Calculated properties

Q: What does PET-OMAD-S (machine-learned potential) give for PbTe3 (space group P4/mmm)?
A: The C44 is 2.31 GPa and the VRH Poisson's ratio is 0.382.

Task: estimate the r2SCAN result for GaIn3S3Se3 (space group R3).
Answer: C44 16.14 GPa, VRH Poisson's ratio 0.367, aggregate compressional wave velocity VP 4.388 km/s, isotropic aggregate VS 2.011 km/s and Debye temperature derived from elastic moduli 237.4 K

Task: estimate the PET-OMat-S+D3(BJ) (machine-learned potential) result for Sb4Se4BrCl3 (space group P3m1).
Answer: C44 8.13 GPa, highest zone-center phonon frequency of the computed cell 221.3 1/cm, excess enthalpy over a mechanical mixture of P3m1 SbSeCl and P3m1 SbSeBr 0.728 meV atom⁻¹ and VRH Poisson's ratio 0.273

Q: What does PET-OMat-S (machine-learned potential) give for GaLaN5Sc3 (space group R3m)?
A: The C44 is 53.01 GPa, the VRH Poisson's ratio is 0.373, the aggregate compressional wave velocity VP is 6.462 km/s, the isotropic aggregate VS is 2.912 km/s and the Debye temperature derived from elastic moduli is 422.6 K.

Q: What does PET-MAD-S 1.6 (machine-learned potential) give for IrTi2 (space group I4/mcm) (remark: doubtful: the cell is unstable against strain in DFT)?
A: The C44 is 18.03 GPa and the VRH Poisson's ratio is 0.418.

Q: What does PET-OMat-S (machine-learned potential) give for HfTiZn4Al2 (space group P-6m2)?
A: The C44 is 37.39 GPa, the VRH Poisson's ratio is 0.406, the aggregate compressional wave velocity VP is 4.166 km/s, the isotropic aggregate VS is 1.659 km/s and the Debye temperature derived from elastic moduli is 220.0 K.

Task: estimate the PET-OMAD-S (machine-learned potential) result for HfO4Zr (space group I41/a).
Answer: C44 34.97 GPa, highest zone-center phonon frequency of the computed cell 690.2 1/cm and VRH Poisson's ratio 0.316

Task: estimate the r2SCAN result for FeNi4Pd (space group F-43m).
Answer: C44 97.51 GPa, maximum spin magnetic moment on a single atom 3.407 μ_B, VRH Poisson's ratio 0.304, aggregate compressional wave velocity VP 5.799 km/s, isotropic aggregate VS 3.078 km/s and Debye temperature derived from elastic moduli 450.3 K